DFT results

According to r²SCAN, cleavage along the (10-10) plane of cadmium metal (P6_3/mmc) (interlayer spacing 1.71 Å at the cleavage plane) has an areal density of broken bonds of 34.9 per nm² and an elastic stiffness C′_33 (x′_3 along the plane normal) of 128 GPa.
At the r²SCAN level, cleavage along the (10-10) plane of molybdenum monocarbide (P-6m2) (WC structure, interlayer spacing of 1.68 Å at the cleavage plane before separation, one face C-terminated and the other Mo-terminated) shows an areal density of broken bonds of 24.4 per nm² and an elastic stiffness C′_33 (x′_3 along the plane normal) of 651 GPa.
According to r²SCAN, cleavage along the (0001) plane of Ti2AlC (P6_3/mmc) (Mₙ₊₁AXₙ structure, interlayer cut at an interplanar distance of 2.28 Å, with Ti and Al terminations on the two faces) has an areal density of broken bonds of 37.1 per nm² and an elastic stiffness C′_33 (x′_3 along the plane normal) of 293 GPa.
According to r²SCAN, cleavage on the (110) plane of SrO (Fm-3m) (cut between atomic planes 1.82 Å apart, with Sr and O outermost on both sides) has an areal density of broken bonds of 21.3 per nm² and an elastic stiffness C′_33 (x′_3 along the plane normal) of 171 GPa.
At the r²SCAN level, cleavage on the (110) plane of HfC (Fm-3m) (cut between atomic planes 1.64 Å apart, with Hf and C outermost on both sides) shows an areal density of broken bonds of 26.3 per nm² and an elastic stiffness C′_33 (x′_3 along the plane normal) of 510 GPa.
According to r²SCAN, cleavage on the (001) plane of NbAs (I41md) (NbAs-type structure, cut between atomic planes 1.97 Å apart, with Nb outermost on one side and As on the other) has an areal density of broken bonds of 16.7 per nm² and an elastic stiffness C′_33 (x′_3 along the plane normal) of 238 GPa.
According to r²SCAN, cleavage along the (001) plane of ruthenium oxide (P4_2/mnm) (rutile structure, cleaved between atomic layers 1.55 Å apart, both surfaces terminated by Ru and O) has an areal density of broken bonds of 19.9 per nm² and an elastic stiffness C′_33 (x′_3 along the plane normal) of 582 GPa.